Calculated properties

Crystal & Case & Functional & Remark & min. F-La bond length (to surface) [angstrom] & Distance from F to the farthest surface La atom bonded to it [angstrom] & Vertical distance above the highest heavy atom of the adsorbate-free surface [angstrom] \\
\hline
hydroxylated (0001) surface of hexagonal La$_{2}$O$_{3}$ with 10.0 OH groups per nm² & F atom (bonded to 3 La of the surface) of reacted XeF2 (split into Xe (with no bond to the surface) and 2 × F (on La)), areal coverage of 0.83 per square nanometer & r²SCAN+rVV10 & one of several forms of this termination; the surface is metastable, as it has a lower form; other products may be lower & 2.44 & 2.65 & -0.7 \\